Computed values

Task: estimate the r²SCAN+rVV10//rev-vdW-DF2 result for the transfer of one hydrogen atom from CH$_{3}$CH$_{2}$OH* to the surface, leaving CH$_{3}$CH$_{2}$O*, on Ru(0001) initially covered with 1.9 EtCp groups/nm² (lateral cell area: 1.59 nm²) (remark: the same calculation in rev-vdW-DF2 missed its lab check on clean surfaces' barriers; it binds differently on the clean surface; the clean surface's cell may differ in width).
Answer: energy of the transition state less that on the clean surface, both relative to the gas 0.10 eV

Task: estimate the RPBE//rev-vdW-DF2 result for MoI* → Mo* + I* on O-precovered Mo(110) (8.0 O/nm²) (lateral cell area: 1.12 nm²) (remark: the barrier may be too high, as the path starts above the reactants' lowest state; the layer rearranges into a higher form than its reference, and a lower one may exist).
Answer: energy of the transition state less that on the clean surface, both relative to the gas 1.90 eV